With r2SCAN, we obtain for SrCaAu₂Ga₂ (#164) a modulus of rigidity of 28.3 GPa, a Young's modulus E of 73.3 GPa, a Poisson coefficient of 0.30, a calculated density of 7.89 g/cm^3, an inverse volume compressibility of 54.4 GPa and an AU of 0.62.
Calculations on La₂Co₂Si (#15) with r2SCAN yield a modulus of rigidity of 25.7 GPa, a Young's modulus E of 69.4 GPa, a Poisson coefficient of 0.35, a calculated density of 7.17 g/cm^3, an inverse volume compressibility of 72.4 GPa and an AU of 1.5.
With r²SCAN+rVV10, we obtain for CdS (P63mc) a modulus of rigidity of 16.0 GPa, a Young's modulus E of 44.4 GPa, a Poisson coefficient of 0.38, a calculated density of 4.79 g/cm^3, an inverse volume compressibility of 63.0 GPa and an AU of 0.22. In the lab, CdS (hexagonal, P63mc) shows a shear modulus of 15 GPa (293 K, polycrystal average from single-crystal data), a Young's modulus of 42 GPa (polycrystal, 293 K), a Poisson's ratio of 0.38 (293 K, polycrystal average from single-crystal data) and a bulk modulus of 59 GPa (293 K, polycrystal average from single-crystal data). In the lab, CdS (wurtzite, P63mc) shows a density of 4.84 g/cm³.
Calculations on Sn₃S₄ (#12) with r²SCAN+rVV10 yield a modulus of rigidity of 21.1 GPa, a Young's modulus E of 53.8 GPa, a Poisson coefficient of 0.27, a calculated density of 4.75 g/cm^3, an inverse volume compressibility of 34.0 GPa and an AU of 1.5.
With r²SCAN+rVV10, we obtain for CdC₂O₄·3H₂O (#2) a modulus of rigidity of 12.8 GPa, a Young's modulus E of 33.9 GPa, a Poisson coefficient of 0.32, a calculated density of 2.83 g/cm^3, an inverse volume compressibility of 28.8 GPa and an AU of 2.2.
Calculations on cubic Li₃Bi with r2SCAN yield a modulus of rigidity of 23.7 GPa, a Young's modulus E of 56.1 GPa, a Poisson coefficient of 0.18, a calculated density of 5.07 g/cm^3, an inverse volume compressibility of 29.7 GPa and an AU of 3.6. Measurements on it find a density of 4.98 g/cm³ (cubic).
Calculations on V₂Mo₂Al₃ (#166) with r2SCAN yield a modulus of rigidity of 62.3 GPa, a Young's modulus E of 168 GPa, a Poisson coefficient of 0.35, a calculated density of 6.15 g/cm^3, an inverse volume compressibility of 181 GPa and an AU of 1.9.
Calculations on C₄H₁₀Cl₂FeN₂ (#15) with r²SCAN+rVV10 yield a modulus of rigidity of 11.4 GPa, a Young's modulus E of 29.3 GPa, a Poisson coefficient of 0.28, a calculated density of 1.86 g/cm^3, an inverse volume compressibility of 20.3 GPa and an AU of 1.1.